Calculated properties

tetragonal InKS2 (I-4m2, #119)
functional: DSH
calculated smallest direct gap: 3.527 eV

layered perovskite F4MgRb2, +3% uniaxial strain along [100]
functional: DFT (r2SCAN)
calculated smallest direct gap: 7.380 eV

RuIrGeSi (P4mm)
functional: vdW-DF2
calculated bandgap energy: 0.00 eV

hexagonal CNNbV (P-6m2, #187)
functional: LAK
magnetization M: 0.26 μB per atom